- Sc3Ir2Ga3 (P31m), Hf substituting for Sc, 1 in 9: vdW-DF-C09 density of states within about 0.4 eV of the Fermi level 0.579 states/eV per atom
- Mg2Sc2Au3Zn (P-4m2), neutral Au-on-Zn antisite, 32-atom cell: r2SCAN mean outward shift of the defect site's first shell of neighbours -0.010 Å, largest shift of a host atom 0.064 Å
- Nb<sub>2</sub>W<sub>5</sub>C<sub>7</sub> (P-6m2): r2SCAN density of states within about 0.4 eV of the Fermi level 0.334 states/eV per atom
- Rb3TiCl6 (R-3): r2SCAN+D3(BJ)-ATM largest spin moment on one atom 0.877 μB
- (11-20)-oriented RbAu<sub>3</sub>Si surface (R3m), 10.2 Å film: PBEsol work function 3.78 eV
- LaCu2BiO2Se2 (P4mm), S substituting for Se (site 2 of 2), 1 in 8: r2SCAN calculated widest gap near the Fermi level 0.498 eV, calculated gap between filled and empty levels 0.498 eV
- Ag (Fm-3m), substitutional indium dopant (In<sub>Ag</sub>), 1 in 27: HSE06 (remark: doubtful) density of states within about 0.4 eV of the Fermi level 0.290 states/eV per atom
- ZrAgZn2 (P4/mmm), W substituting for Zr, 1 in 8: PBEsol substitution energy 1.43 eV
- K<sub>2</sub>HfPoO<sub>6</sub> (Fm-3m), neutral hafnium on the potassium site (Hf<sub>K</sub>), 30-atom cell: r2SCAN calculated widest gap near the Fermi level 1.730 eV, calculated gap between filled and empty levels 0.000 eV
- (1 1 0)-oriented AuAlS<sub>2</sub> surface (P2/c), 6.3 Å film: r2SCAN+D4 surface energy 0.62 J/m2
- Pb<sub>3</sub>SnS<sub>3</sub>Se (Cm), neutral lead on the tin site (Pb<sub>Sn</sub>) (next to 6 S), 48-atom cell: HISS calculated widest gap near the Fermi level 0.478 eV, calculated gap between filled and empty levels 0.478 eV
- Fe3In2Si3 (P-1): HSE06 volume 13.6 Å³/atom